Simulation summary

compound	system	functional	remark	result
SiH3N(C(CH3)(NCH3))(CH3) adsorbed on Cu(111)	-	optB88-vdW//rev-vdW-DF2	the same calculation in rev-vdW-DF2 missed its lab check; some starts fell apart, so it may be short-lived	adsorption energy E_ads (negative = bound) -0.83 eV; energy of formation from CH₄(g), NH₃(g), SiH₄(g) and H₂(g) 3.34 eV
rutile (001) TiO₂/GeO₂ SL	5 and 1 cation planes in turn, stress-free, space group C2/m, the ideal rutile cell's axes a ≤ b	DFT (LDA)	the same calculation in PBEsol on the r2SCAN+rVV10 structure missed its lab check	ε_∞,aa 6.77; electronic dielectric constant ε_∞ along b 6.77; clamped-ion dielectric constant in the c direction 8.01